Formula  Symmetry  Method  Calculated band gap with SOC [eV]
hexagonal Hf3PdCu2Al3  P-62m  r²SCAN  0.00
monoclinic Bi5Sb3  Cm  HSE06  0.00
orthorhombic Sr4AuGa3  Pmm2  r²SCAN  0.00
Hg2(HF2)F4  C2/m  r²SCAN  0.00
monoclinic MgSnN  C2/m  r2SCAN+rVV10  0.00
monoclinic Cr2Pd5Pt5  C2/m  r²SCAN  0.00
monoclinic Li5ScSn6  P2/m  r²SCAN  0.00
monoclinic FrV2Cl8  C2/m  r2SCAN+U+rVV10  0.00